Formula; Space group; Method; Volume-normalized absorption cross section of a small nanosphere in water (400–700 nm) [μm²/μm³]; Volume-normalized absorption cross section of a small nanosphere in water (700–1350 nm) [μm²/μm³]
Ca2SnSbO6; P2_1/m; DFT (r2SCAN); 9.0; 12
La2Rh3IrP4; P-4m2; DFT (r2SCAN); 15; 6.2
Ta5Mo4Ir; P4/mmm; DFT (r2SCAN); 12; 3.9
SrAu2In4; Cmmm; DFT (r2SCAN); 9.7; 2.4
Sr2Mg6Si3; P-62m; DFT (r2SCAN); 12; 4.5
Sc6PdAs2S3; C2/m; DFT (r2SCAN); 19; 11
Cu2ZnAl; P4/mmm; DFT (r2SCAN); 11; 6.9
TiCoRuGa; F-43m; DFT (r2SCAN); 7.4; 2.4
Sr5Rh2Ag; I4/mcm; DFT (r2SCAN); 25; 7.4
ScAuGa2; Cmcm; DFT (r2SCAN); 11; 4.2
La4RhPtBr2; P2/m; r²SCAN+rVV10; 18; 9.4
ScAgZnGa; F-43m; DFT (r2SCAN); 17; 5.5
LaNiAl11; C2/m; DFT (r2SCAN); 8.5; 1.9
Mg3Ag3Al2; Immm; DFT (r2SCAN); 8.5; 2.2
NiInSn; F-43m; DFT (r2SCAN); 13; 8.1
MnRh; Cmmm; DFT (r2SCAN); 9.6; 3.2